DFT results

dissociation of adsorbed CH₃NHCHCH₂ into adsorbed CH₃NHCCH₂ and H on Ru(0001) | optB88-vdW//rev-vdW-DF2 (remark: not checked against measurements) | ΔE_rxn (species adsorbed separately) -0.28 eV
Mo(110) whose terrace holds 0.9 O atoms per nm², etch step *MoO + *O → MoO2(g) (the Mo is an adatom, and takes O from the terrace), 1.12 nm² cell | rev-vdW-DF2//r2SCAN+rVV10 (remark: not checked against measurements; its electronic state is in doubt; other bonds change too; the open-shell product is less sure) | net reaction energy after product desorption 6.30 eV | desorption energy of the volatile product 6.22 eV
amorphous HfO2 with 6.7 OH per nm², reaction C3H7Cl2Si* + H* → C3H8 + Cl2Si* at a full inhibitor layer of trichloro(propyl)silane (bound by Si(nPr)Cl3 + H* → SiC3H7Cl2* + HCl; 2.5 per nm²), 1.19 nm² cell | HSE06-D3(BJ)//r2SCAN+rVV10 (remark: r2SCAN+rVV10 missed its lab check on layers' densities and losses; one patch of a glass that a learned potential made) | reaction energy before product desorption 0.18 eV | reaction energy including product desorption 0.65 eV | E_des of the gaseous product 0.46 eV
dissociation of adsorbed MoN(CO) into adsorbed Mo(CO) and N on Mo/N-terminated β-Mo₂N(001) | RPBE//rev-vdW-DF2 (remark: this method puts whole depositions too far uphill) | ΔE_rxn (species adsorbed separately) 0.47 eV
reaction CH₂NC(CH₃)NCH₂(a) → CH₂NC(CH₃)NCH(a) + H(a) on δ-Ni₂Si(100), Ni termination, b < a < c axis convention | rev-vdW-DF2 (remark: not checked against measurements) | ΔE_rxn (species adsorbed separately) 0.53 eV
glassy Si₄O₅N₂, reaction Si-N + NH3 → Si-NH2 + H-N of one molecule with one Si-N bond, at one 1.81 Å bond picked for a low transition state, with the attacked Si bonded to 2 O and 2 N, and the leaving N to 3 Si at angles of 86° and 150° to the bond | r2SCAN on r2SCAN+rVV10 geometries (remark: the same calculation in r2SCAN+rVV10 missed its lab check on reaction energies; a learned potential made the glass) | product-state energy with the free molecule plus empty glass as the zero of energy (negative = more stable) -0.17 eV
clean W(110) surface, reaction MoO2Cl2 → MoO2Cl* + Cl* at a full inhibitor layer of pyridine (bound by pyridine → C5H4N* + ½ H2; 4.7 per nm²), 1.48 nm² cell | optB88-vdW//r2SCAN+rVV10 (remark: not checked against measurements; other bonds change too; the inhibitors move aside, over an unknown barrier) | final-state energy with products adsorbed, relative to reactants at infinite separation -1.55 eV
hydroxylated monoclinic ZrO2(-111), with 4.5 bridging OH per nm², reaction MoCl5 → MoCl4* + Cl* at a full inhibitor layer of butanethiol (bound by BuSH + OH* → C4H9S* + H2O; 3.0 per nm²), less one molecule per cell,, 1.33 nm² cell | optB88-vdW//r2SCAN+rVV10 (remark: not checked against measurements) | final-state energy with products adsorbed, relative to reactants at infinite separation -2.03 eV
the reaction SiH2F2* → SiHF2* + H* on Ni/Si-terminated NiSi(010) (axes b < a < c) | rev-vdW-DF2 (remark: not checked against measurements) | ΔE_rxn (species adsorbed separately) -0.48 eV
dissociation of adsorbed SiHOCH₃ to adsorbed CH₃O and SiH on Si-terminated HfSi(210) (lattice constants b < c < a) | r2SCAN+rVV10//rev-vdW-DF2 (remark: not checked against measurements) | ΔE_rxn (species adsorbed separately) 0.23 eV
SiCl₂F_ads → SiCl₂_ads + F_ads on silicon-terminated NiSi₂(111) | optB88-vdW//rev-vdW-DF2 (remark: not checked against measurements) | ΔE_rxn (species adsorbed separately) 0.19 eV
hydroxylated α-cristobalite SiO₂(101) with 4.9 single silanols per nm², reaction O-H* + SiMe2(NMe2)2 → O-SiMe2(NMe2)* + HNMe2 (first ligand exchange), 1.63 nm² cell | HSE06-D3(BJ)//r2SCAN+rVV10 (remark: not checked against measurements; the by-product is still bonded) | pre-desorption reaction energy, from separated reactants to adsorbed products -0.42 eV
H atom transfer from adsorbed CHCHCHCH to the Si-terminated (112) surface of tetragonal MoSi₂, leaving CHCHCHC* | r2SCAN+rVV10//rev-vdW-DF2 (remark: not checked against measurements) | ΔE_rxn (species adsorbed separately) -0.37 eV
a-Al₂O₃ (7.2 OH/nm²), reaction O-H* + IMe → O* and (IMe·H)* (IMe = 1,3-dimethylimidazol-2-ylidene), 1.11 nm² cell | optB88-vdW//r2SCAN+rVV10 (remark: not checked against measurements; one patch of a glass that a learned potential made; the slab has a lower form) | final-state energy with products adsorbed, relative to reactants at infinite separation -1.97 eV
Ta(C₂H₅)(CH₃)₃Cl* dissociation to Ta(CH₃)₃Cl* + C₂H₅* on Al₃Ta(110)-Al | rev-vdW-DF2 (remark: this method puts whole depositions too far uphill) | ΔE_rxn (species adsorbed separately) -0.89 eV
otherwise H-covered Ge(110), reaction Br* + H* → HBr(g) (recombinative desorption) at two bonded surface atoms (Ge-Br and Ge-H), 1.36 nm² cell | HSE06-D3(BJ)//r2SCAN+rVV10 (remark: not checked against measurements) | energy of reaction to the separated products 2.35 eV | pre-desorption reaction energy (to adsorbed products) 1.96 eV | desorption energy of the gas-phase product 0.39 eV
amorphous Si₃N₄ with surface densities of 4.3 NH₂ and 4.3 NH per nm², reaction NH2* + phenol → OPh* + NH3, 1.16 nm² cell | rev-vdW-DF2//r2SCAN+rVV10 (remark: not checked against measurements; its edge-sharing tetrahedra may be unusually reactive; one patch of a glass that a learned potential made; the slab has a lower form) | final-state energy with products adsorbed, relative to reactants at infinite separation -1.17 eV | ΔE, separated reactants → separated products -0.69 eV | E_des of the gaseous product 0.48 eV
H atom transfer from adsorbed CH₃CH₂CH₂CH to the Si-terminated (112) surface of tetragonal WSi₂, leaving CH₃CH₂CH₂C* | RPBE//rev-vdW-DF2 (remark: not checked against measurements) | ΔE_rxn (species adsorbed separately) -0.24 eV
the reaction SiH3SiH2SiH2* → SiH3SiH2* + SiH2* on Si-terminated IrSi(011) (axes b < a < c) | rev-vdW-DF2 (remark: not checked against measurements; an adsorbate has partly split) | ΔE_rxn (species adsorbed separately) -1.18 eV
dissociation of adsorbed SiCl(CH₃)₃ into adsorbed Si(CH₃)₃ and Cl on Ni(111) | RPBE//rev-vdW-DF2 (remark: not checked against measurements) | ΔE_rxn (species adsorbed separately) -0.19 eV
O₂(a) → 2 O(a) over Rh(111) predosed with O to 9.9 atoms/nm², 1.01 nm² cell | optB88-vdW//rev-vdW-DF2 (remark: not checked against measurements; the layer rearranges into a higher form than its reference, and a lower one may exist; the search may have missed a lower arrangement of the layer) | ΔE_rxn (species adsorbed separately) -1.18 eV
the reaction SiF2I* → SiF2* + I* on Si/Ti-terminated C54-TiSi2(131) (axes a < b < c) | rev-vdW-DF2 (remark: not checked against measurements) | ΔE_rxn (species adsorbed separately) -0.42 eV
CH₃CCH(ads) → CH₃CC(ads) + H(ads) on Al-terminated θ-phase CuAl₂(001) | r2SCAN+rVV10//rev-vdW-DF2 (remark: not checked against measurements; the surface itself rearranges) | ΔE_rxn (species adsorbed separately) 1.17 eV
a-SiCN:H (39 at.% H, Si₃₆N₂₂C₂₈H₅₄), reaction Si-H + H2S → Si-SH + H2 of one molecule with one Si-H bond, lowest found in a search over such bonds | rev-vdW-DF2 on r2SCAN+rVV10 geometries (remark: the same calculation in r2SCAN+rVV10 missed its lab check on reaction energies; the glass is a bond-switching model) | reaction energy (relative to the gas-phase molecule and pristine glass, by-product in the gas phase, negative if exothermic) -0.83 eV
*Al(CH₃)₂Cl₂ → *Al(CH₃)₂Cl + *Cl on the Al/Ni-terminated NiAl(110) facet | r2SCAN+rVV10//rev-vdW-DF2 (remark: this method puts whole depositions too far uphill) | ΔE_rxn (species adsorbed separately) -0.21 eV
otherwise clean Si₀.₇₅Ge₀.₂₅(001)-(2×1) strained to the Si lattice constant (−1.0%), reaction H* + H* → H2(g) (recombinative desorption) at the two atoms of one dimer (Si-H and Ge-H), 2.36 nm² cell | RPBE//r2SCAN+rVV10 (remark: not checked against measurements; one random arrangement of the alloy; other bonds change too; the surface rearranged as it relaxed) | energy of reaction to the separated products 1.10 eV | pre-desorption reaction energy (to adsorbed products) 1.13 eV | desorption energy of the gas-phase product -0.03 eV
*CH₃NHCCH₂ → *CH₂CNHCH₂ + *H on the Co/Si-terminated CoSi(100) facet | rev-vdW-DF2 (remark: not checked against measurements) | ΔE_rxn (species adsorbed separately) 0.38 eV
C–H bond scission of adsorbed CH to C* and H* on Co(0001) | rev-vdW-DF2 (remark: not checked against measurements) | ΔE_rxn (species adsorbed separately) 0.28 eV
reaction Ti(N(CH3)2)3(Cp)* → Ti(N(CH3)2)2(Cp)* + N(CH3)2* on Al-terminated Al3Ti(110) | RPBE//rev-vdW-DF2 (remark: this method puts whole depositions too far uphill) | ΔE_rxn (species adsorbed separately) -1.04 eV
scission of surface-bound CH₃CO into surface-bound CH₃ and CO on Ir(211) | RPBE//rev-vdW-DF2 (remark: not checked against measurements) | ΔE_rxn (species adsorbed separately) -0.86 eV
Si(111), with one H on each top Si atom, etch step (*Si)SiH(OH)2 → *SiH + Si(OH)2(g) (Si(OH)2 leaving), 1.15 nm² cell | rev-vdW-DF2//r2SCAN+rVV10 (remark: r2SCAN+rVV10 missed its lab check on desorption) | net reaction energy after product desorption 1.50 eV | desorption energy of the volatile product 0.19 eV
otherwise H-passivated 4H-SiC(000-1), reaction BH2* → BH* + H* (decomposition of an adsorbed fragment; the group's H moves to a surface C atom that is two bonds from its site) at two neighbouring top atoms (C-BH2 and bare C), 0.98 nm² cell | ωB97M-V//r2SCAN+rVV10 (remark: not checked against measurements) | energy of reaction -0.02 eV